{"compound": "Sr3AsClBr2", "space_group": "P4/mmm", "method": "HSE", "calculated bandgap [eV]": 2.3}